Simulation summary

Compound; System; Method; Remark; ε(+1/0) − E_VBM, 4H-SiC [eV]; Thermodynamic charge-transition level ε(+1/0) below the conduction-band minimum of 4H-SiC [eV]; Trap energy ET − EV for the +1/0 transition, with respect to the a-SiO2 valence band [eV]; Thermodynamic transition level (+1/0), energy below the conduction band minimum of amorphous SiO2 [eV]
O-vacancy defect near the SiO2–4H-SiC(1-100) interface; 5.5 Å into the amorphous SiO2 from interface 2, at a site bonded to 2 Si; HSE06; "one site in one model; one charge is only metastable; this method missed its lab check"; -0.05; 3.19; 2.30; 5.17